crystal, case, method, remark, oxygen K-edge photoabsorption onset (defined by σ reaching 0.25 Mb) [eV], absorption-weighted mean photon energy ⟨E⟩ at the O K edge from 528 to 548 eV [eV], oxygen K-shell absorption peak energy Ep (only peak) [eV]
a-InGaZnO4 at a low density of 4.75 g/cm³, "O atom (of a hydroxyl; neighbours Zn at 1.96 Å (which has 4 O), Zn at 2.02 Å (4 O), In at 2.52 Å (5 O); H at 0.963 Å; 0.96 Å from the defect) at interstitial H (charge +1; as a hydroxyl; nearest metals Zn at 2.6 Å, Zn at 2.6 Å and In at 3.1 Å), smeared by 1 eV, energy axis anchored to the peak position measured for ZnO", LAK with a full core hole on r2SCAN geometries, such values missed their lab check; a learned potential made the glass, 533.24, 538.89, 535.6